Simulation summary

At the r2SCAN on r2SCAN+rVV10 geometries level, a C atom (in C8H17N2Ni; bonded to 2 N and C) of the adsorbed product of the step O-H* + Ni(iPr-amd)2 → O-Ni(iPr-amd)* + HiPr-amd (iPr-amd = N,N'-diisopropylacetamidinato) on α-cristobalite SiO2(101) with 4.9 single silanols per nm² (coverage 0.61 per nm²) (remark: the product may have lower forms; less sure, as electrons probably drifted into a level that the hole pulls down) shows a net Bader charge of the core-ionized carbon atom, core-hole charge included of -0.21 e and a Bader electron gain ΔN of the adsorbate in response to core ionization (overestimates the transferred charge) of 0.17.
At the r2SCAN on r2SCAN+rVV10 geometries level, a C atom (bonded to 2 H, C and Ga; C-C 1.52 Å, C-Ga 2.03 Å) of intact adsorbed GaEt3 on hydroxylated monoclinic ZrO2(-111), with 4.5 bridging OH per nm² (coverage 0.75 per nm²) (remark: a bond of the surface opens) shows a ground-state q_Bader(C) of -0.23 e, a net Bader charge of the core-ionized carbon atom, core-hole charge included of -1.14 e and a Bader electron gain ΔN of the adsorbate in response to core ionization (overestimates the transferred charge) of 0.15.
At the r2SCAN on r2SCAN+rVV10 geometries level, a C atom (bonded to 3 H and C; one of 4 alike) of intact adsorbed Hf(NEtMe)4 on distorted cubic TaN(100) without adsorbates (adsorbed at a surface density of 0.65 × 10¹⁴ per cm²) (remark: the thin slab distorts; the surface is metastable, as it has a lower form; the hole is probably overscreened in this small cell; a charge-transfer final state, so the main line may lie higher) shows a net Bader charge of the core-ionized carbon atom, core-hole charge included of -1.19 e and a Bader electron gain ΔN of the adsorbate in response to core ionization (overestimates the transferred charge) of 0.83.
According to r2SCAN on r2SCAN+rVV10 geometries, a C atom (in C16H41N4Ta; bonded to 3 H and C; one of 9 alike) of reacted Ta(NtBu)(NEt2)3 (turned into C16H41N4Ta (with H2 from the slab, on O)) on a-Al2O3 (7.2 OH/nm²) (adsorbed at a surface density of 0.45 × 10¹⁴ per cm²) (remark: one small patch, and a learned potential made the glass; the surface is metastable, as it has a lower form; other products may be lower) has a ground-state q_Bader(C) of 0.03 e, a net Bader charge of the core-ionized carbon atom, core-hole charge included of -1.08 e, a Bader electron gain ΔN of the adsorbate in response to core ionization (overestimates the transferred charge) of 0.10 and a range of initial-state C 1s core-level shifts among like atoms (max − min) of 0.71 eV.
According to r2SCAN on r2SCAN+rVV10 geometries, a C atom (in C3H9Si; bonded to 3 H and Si; C-Si 1.87 Å; one of 2 alike) of reacted SiMe3Cl (split into C3H9Si (on O) and Cl (on Y)) on hydroxylated cubic bixbyite Y2O3(111) (3.1 bridging OH/nm²) (adsorbed at a surface density of 0.52 × 10¹⁴ per cm²) (remark: other products may be lower) has a ground-state q_Bader(C) of -0.77 e, a net Bader charge of the core-ionized carbon atom, core-hole charge included of -1.41 e and a Bader electron gain ΔN of the adsorbate in response to core ionization (overestimates the transferred charge) of 0.10.
At the r2SCAN on r2SCAN+rVV10 geometries level, a C atom (bonded to 3 F and C; one of 2 alike) of intact adsorbed hexafluoroacetylacetone (enol) on hydroxyl-covered hexagonal La2O3(0001) bearing 10.0 OH groups per square nanometer (adsorbed at a surface density of 0.83 × 10¹⁴ per cm²) (remark: one of several forms of this termination; the surface is metastable, as it has a lower form; a bond of the surface opens) shows a ground-state q_Bader(C) of 1.78 e and a range of initial-state C 1s core-level shifts among like atoms (max − min) of 0.28 eV.
According to r2SCAN meta-GGA, S incorporated on the C sublattice neighboring interstitial H in 4H-silicon carbide (4H phase, q = +1, C lattice site with 4 C–Si distances of 1.89 Å) has a C Bader charge (mean of 3 atoms, 3.7 Å from defect centre) of -2.73 e, a Bader charge of one Si atom 4.3 Å from the defect center of 2.73 e, a Bader charge of one C atom 4.8 Å from the defect center of -2.73 e and a Bader charge of one C atom 4.9 Å from the defect center of -2.73 e.
At the r2SCAN on r2SCAN+rVV10 geometries level, a C atom (in C2H5N; bonded to 3 H and N) of the adsorbed product of the step NMe2* → MeN=CH2* + H* (earlier: NMe2 is adsorbed alone) on bare W(110) (coverage 0.88 per nm²) (remark: the product may have lower forms) shows a ground-state q_Bader(C) of 0.30 e, a net Bader charge of the core-ionized carbon atom, core-hole charge included of -0.80 e and a Bader electron gain ΔN of the adsorbate in response to core ionization (overestimates the transferred charge) of 0.50.
At the r2SCAN on r2SCAN+rVV10 geometries level, a C atom (in C2H5; bonded to 3 H and C) of reacted AlEt3 (split into C4H10Al (on Ge) and C2H5 (on Ge)) on unpassivated germanium (100) in the p(2×2) tilted-dimer structure (adsorbed at a surface density of 0.78 × 10¹⁴ per cm²) (remark: other products may be lower) shows a ground-state q_Bader(C) of 0.13 e, a net Bader charge of the core-ionized carbon atom, core-hole charge included of -1.11 e and a Bader electron gain ΔN of the adsorbate in response to core ionization (overestimates the transferred charge) of 0.22.
According to r2SCAN on r2SCAN+rVV10 geometries, a C atom (in C3H8HfN; bonded to 3 H and C) of the adsorbed product of the step O-H* + (O)2Hf(NEtMe)2* → (O)3Hf(NEtMe)* + HNEtMe (earlier: Hf(NEtMe)4 binds at O-H and loses NEtMe as HNEtMe, then the grafted group loses NEtMe as HNEtMe to another O-H) on hydroxylated m-HfO2(001) slab with 7.6 bridge-bonded OH per nm² of surface (adsorbed at a surface density of 0.95 × 10¹⁴ per cm²) (remark: the product may have lower forms) has a ground-state q_Bader(C) of -0.04 e, a net Bader charge of the core-ionized carbon atom, core-hole charge included of -1.13 e and a Bader electron gain ΔN of the adsorbate in response to core ionization (overestimates the transferred charge) of 0.13.
According to r2SCAN on r2SCAN+rVV10 geometries, a C atom (in C12H33N4Zr; bonded to 3 H and N; C-N 1.44 Å; one of 3 alike) of reacted Zr(NEtMe)4 (turned into C12H33N4Zr (with H from the slab, on O)) on β-Si3N4(0001) termination carrying 6.0 OH + 6.0 NH per nm² (adsorbed at a surface density of 0.67 × 10¹⁴ per cm²) (remark: the surface is metastable, as it has a lower form; other products may be lower) has a ground-state q_Bader(C) of 0.38 e, a net Bader charge of the core-ionized carbon atom, core-hole charge included of -0.74 e, a Bader electron gain ΔN of the adsorbate in response to core ionization (overestimates the transferred charge) of 0.08 and a range of initial-state C 1s core-level shifts among like atoms (max − min) of 0.37 eV.
According to r2SCAN on r2SCAN+rVV10 geometries, a C atom (bonded to 3 H and Si; one of 3 alike) of intact adsorbed SiMe3Cl on bare zinc-blende ZnS(110) (adsorbed at a surface density of 0.82 × 10¹⁴ per cm²) has a ground-state q_Bader(C) of -0.71 e, a net Bader charge of the core-ionized carbon atom, core-hole charge included of -1.40 e, a Bader electron gain ΔN of the adsorbate in response to core ionization (overestimates the transferred charge) of 0.09 and a range of initial-state C 1s core-level shifts among like atoms (max − min) of 0.10 eV.